Simulation summary

When TaIrCu [Imm2] is calculated with DFT (r2SCAN), the ΔEf is -0.39 eV atom⁻¹.
We ran r2SCAN+rVV10 on K3MnSc3Se8 [R-3m] and found that its VB1–VB2 splitting in the spin channel of the VBM is 0.00 eV.
We ran DFT (r2SCAN) on KC3O5N4H [P-1] and found that its EFG tensor eigenvalue Vzz for K is -1.44 ×10²¹ V/m², its EFG asymmetry parameter η at the K site is 0.30, its K quadrupolar coupling constant CQ (absolute value) is 2.11 MHz, its maximum potassium nuclear quadrupole resonance (NQR) frequency is 1.07 MHz, its EFG tensor eigenvalue Vzz for H is 2.79 ×10²¹ V/m² and its EFG asymmetry parameter η at the H site is 0.07.
We ran DFT (r2SCAN) on Sc5Ge2Sb2 [Cmce] (remark: metallic, and in good metals electrons carry most of the heat) and found that its B/G is 1.70, its speed of longitudinal sound waves is 5.17 km s⁻¹, its transverse sound velocity is 2.97 km s⁻¹, its average acoustic velocity is 3.30 km s⁻¹, its θD is 351 K and its minimum lattice thermal conductivity κ_min is 0.79 W/mK.
We ran hybrid DFT (HSE06) on C13H18F3NO4 [P21] and found that its theoretical smallest valence-to-conduction band separation at the same k-point is 5.39 eV and its theoretical band gap in the presence of spin-orbit coupling is 5.37 eV.
When WMoTe4 [Cmm2] is calculated with r2SCAN+rVV10, the minimum molybdenum–tellurium bond distance d_min is 2.72 Å and the minimum tungsten–tellurium bond distance d_min is 2.72 Å.
When Hf4GaC2Sb [P-6m2] is calculated with DFT (r2SCAN), the g(EF) is 0.34 per eV per atom.
We ran DFT (r2SCAN) on CsRu(SO4)2 [C2/m] and found that its VB1–VB2 splitting in the spin channel of the VBM is 0.31 eV.